According to r2SCAN meta-GGA, an O atom (neighbours Zn at 1.91 Å (which has 3 O), Ga at 1.93 Å (4 O), Zn at 2.12 Å (4 O), In at 2.26 Å (5 O); 2.48 Å from the defect) at an O vacancy (charge +2; the missing O was bonded to 2 In and 1 Zn; nearest metals In at 2.2 Å, In at 2.4 Å, Zn at 2.6 Å, Zn at 3.7 Å and Zn at 3.7 Å) in low-density amorphous InGaZnO4 (5.53 g/cm³) (remark: not checked against measurements; a learned potential made the glass; without the cell's charged background, about 0.2 eV higher per unit of positive charge; with the core hole its sign may differ) has an initial-state ΔBE(O 1s) vs. the O mean in the defect-free film of 0.86 eV and an initial-state chemical shift of the O 1s XPS binding energy from the same atom's defect-free value of 0.78 eV.
According to ωB97X-D3(BJ), gaseous AlCl2(NC4H8) (name: dichloro(pyrrolidino)aluminium) has a Hirshfeld atomic charge of Al of 0.55 e, a net charge on each Cl atom from Hirshfeld population analysis of -0.20 e and a Hirshfeld charge on the pyrrolidino ligand of -0.14 e.
At the r2SCAN meta-GGA level, an H atom (neighbours Zn at 1.68 Å (which has 4 O); nearest O at 2.27 and 2.62 Å) at interstitial H (charge 0; as H on metal; nearest metals Zn at 1.7 Å, Ga at 2.5 Å, In at 2.8 Å, Ga at 2.9 Å and In at 2.9 Å) in amorphous phase of In-Ga-Zn-O with 3:2:1 cation stoichiometry (remark: a learned potential made the glass; this form is never the stable one in HSE06) shows a l = 0 component of the spin population in the atom's PAW augmentation sphere of 0.214 electrons.
At the LAK on r2SCAN geometries level, InGaZnO4 (R3m) doped with hafnium to 7.7×10²⁰ atoms/cm³ (6.25% of the indium sites) (crystal with Ga and Zn in separate layers, periodic array of neutral dopants, at the undoped r2SCAN lattice, site symmetry 3m, no spin-orbit coupling) (remark: the same calculation in HSE06 missed its lab check; another form is close in energy, and other methods may prefer it) shows a cc component of the optical mass tensor for undoped host bands rigidly filled to the same electron density of 0.400 m0 and a m*_opt ⊥ c (undoped host, rigid bands, same n) of 0.391 m0.
At the B3LYP-D4/C-PCM with no outer waters level, aqueous-phase [CuI(H2O)4]+ (square pyramidal, doublet) shows an O–H bond length for the most positively charged H of 0.974 Å, a ZPE of 260.2 kJ/mol and a number of atoms coordinated to Cu of 5.
According to RPBE on rescaled r2SCAN geometries, a F interstitial in elemental silver (Ag) [Fm-3m] (p(HF) = p(H2) = 1 bar, assuming no compound formation) (remark: not checked against measurements) has a log10 of the fluorine solubility (atoms per host atom) at 100 °C of -28.7, a log10 of the fluorine solubility (atoms per host atom) at 400 °C of -17.9 and a log10 of the fluorine solubility (atoms per host atom) at 800 °C of -12.8.
At the HSE06 hybrid DFT level, AlN (wurtzite) (relaxed lattice, no epitaxial constraint) (remark: the same calculation in r2SCAN+rVV10 missed its lab check) shows a high-frequency dielectric constant perpendicular to the c axis of 4.13 and an out-of-plane optical dielectric constant (parallel to c) of 4.31.
According to r2SCAN+rVV10, a surface Al atom (bonded to 4 O, and to C of the adsorbate; 1.5 Å below the adsorbate-free surface's top heavy atom) beside reacted InMe3 (split into C2H6In (on O) and CH3 (on Al)) on amorphous Al2O3 with 7.2 OH per nm² (coverage 0.90 per nm²) (remark: one small patch, and a learned potential made the glass; the surface is metastable, as it has a lower form; other products may be lower) has a smallest bonded Al–O distance of 1.88 Å, a maximum Al–O bond length of 1.98 Å and an Al(surface)-C(adsorbate) bond distance of 1.97 Å.